DFT results

CsRhO2 (space group P63/mmc) | r2SCAN meta-GGA | computed lowest direct bandgap 1.72 eV
orthorhombic indium(I) chloride (space group Cmcm, #63) | r2SCAN meta-GGA | shear modulus G 7 GPa | tensile modulus 19 GPa
trigonal CsS3Sc2 (space group P-3m1, #164), (0001) surface plane | r2SCAN+rVV10 | E_vac − EF 2.1 eV
monoclinic Ag4CuIn4Li5O20Sc6 (space group C2/m, #12) | r2SCAN meta-GGA | volumetric mass density 5.39 g/cm³ | formation energy with respect to competing phases 68 meV/atom | cohesion energy 5.17 eV/atom